We ran r²SCAN on HSE06 geometries on interstitial Mo in wurtzite GaN (P63mc) (charge +2, spin 1, about Cs symmetry, nucleus: Ga with 3 N at 1.81 to 2.07 Å, 1 Mo at 2.31 Å and 1 Ga at 2.73 Å, 2.31 Å from the atom with the most spin) (remark: the isotropic part lacks core polarization; in a test radical the isotropic part was over 25% off the all-electron value) and found that its isotropic hyperfine parameter a(⁶⁹Ga) is -148 MHz and its b(⁶⁹Ga) (axial hf term, A∥ = a + 2b) is -2.56 MHz.

We ran DD-PBE0 on HSE06 geometries on the complex formed by substitutional Be on the Ga site and substitutional Si on the Ga site (BeGa–SiGa) in beta-Ga2O3 (C2/m) (charge +1, spin 1/2, on the Ga site with 4 O at a mean 1.84 Å and the Ga site with 4 O at a mean 1.84 Å, about Cs symmetry, nucleus: Ga with 4 O at 1.83 to 1.87 Å, 3.37 Å from the atom with the most spin, mean of 2 alike) (remark: the isotropic part lacks core polarization) and found that its isotropic hyperfine parameter a(⁶⁹Ga) is -2.67 MHz and its b(⁶⁹Ga) (axial hf term, A∥ = a + 2b) is 0.43 MHz.

When substitutional Au on the Ga site (AuGa) in zinc blende GaAs (F-43m) (charge +1, spin 3/2, about C3v symmetry, nucleus: Ga with 4 As at 2.45 to 2.47 Å, 4.04 Å from the atom with the most spin, mean of 3 alike) is calculated with PBEsol on HSE06 geometries (remark: the ground state is unsure; not a gapped ground state in this method; the isotropic part lacks core polarization), the isotropic hyperfine parameter a(⁶⁹Ga) is -1.04 MHz and the b(⁶⁹Ga) (axial hf term, A∥ = a + 2b) is 1.64 MHz.